PrNiSb2 (space group P4/nmm), (101) surface by RPBE => RPBE molecular adsorption energy of CO -1.27 eV